Q: What does ωB97X-D3(BJ) give for gaseous RuCpH(CO)2⁺ (doublet, cation of: dicarbonyl(cyclopentadienyl)hydridoruthenium)?
A: The unpaired spin population on the terminal H of the central Ru from Hirshfeld analysis is 0.01 and the Hirshfeld α − β electron population per carbonyl ligand is 0.08.